Calculated properties

## RbCl₂F (Cm)
GAM results
remark: doubtful
harmonic mean of the directional hole effective masses: 4.311 m_0

## Cd2HgTe3 (Cc)
DFT-HSE06 results
volume: 35.4 Å³ per atom

## NbRh₂Al (P4/mmm), neutral Rh on the Al site (RhAl), 32-atom supercell, elemental reference states
PET-OMAD-S (machine-learned potential) results
formation energy E_f: 2.98 eV

## V (Pm3̄n), (001) face, d_slab = 6.5 Å
DFT-HSE06 results
D(E) averaged from about 0.2 eV below to about 0.2 eV above EF: 0.955 states/eV per atom

## Fr₄IrO₄ (C2/m)
PBE0 results
remark: not the ground state
maximum spin magnetic moment on a single atom: 1.727 Bohr magnetons

## In₂AlGaO₆ (Cm)
r2SCAN+D3(BJ) results
mass density: 5.733 g/cm^3
mean nearest-neighbour distance: 1.878 angstrom
lattice constant a: 14.75 angstrom
b-axis lattice constant: 3.238 angstrom
unit cell dimension c: 5.123 angstrom
angle between the a and c axes of the conventional cell: 91.17 deg

## Fr₄OCl₂ (I4/mmm)
DFT-r2SCAN results
volume: 44.0 Å³ per atom

## Y₄Ni₄Ga (C2/m)
DFT-HSE06 results
remark: doubtful: it includes the strain energy of another functional's geometry
enthalpy of formation: -0.49 eV per atom